Calculated properties

| compound | symmetry | method | result |
|---|---|---|---|
| LaMg9Y2 | R-3m | r2SCAN | incompressibility 42 GPa |
| Cu2Fe2O5S2Sr3 | I4/mmm | r2SCAN | mean Fe spin magnetic moment including the spin polarization it induces 4.7 μB |
| La2Au3SnGe4 | P-4m2 | r2SCAN | per-atom electron population of the occupied Ge(4p) states 2.9; centre of gravity of the occupied Ge 4p states with respect to the Fermi energy -3.76 eV |
| AgPaTe4Tl2 | P2/m | r2SCAN+rVV10 | average electron effective mass 5.30 m0 |
| Al4Mn3Rh | P2/m | r2SCAN | stiffness coefficient c11 237 GPa; stiffness coefficient c12 71.1 GPa; stiffness coefficient c13 6.3 GPa; stiffness coefficient c22 214 GPa; stiffness coefficient c23 66.1 GPa; stiffness coefficient c33 249 GPa |
| SrCaCr(PO4)2 | P-1 | r2SCAN+U | average electron effective mass 24.00 m0 |
| CsCuHgS2 | P2/c | r2SCAN+rVV10 | ΔE_hull 47 meV atom⁻¹; cohesive energy per atom 3.02 eV atom⁻¹; D_calc 5.78 g cm⁻³; DFT+SOC formation energy -0.659 eV atom⁻¹ |
| PdPtZn | Pm | r2SCAN | imaginary part of the interband dielectric function at 3 eV 11; imaginary part of the interband dielectric function at 5 eV 5.7 |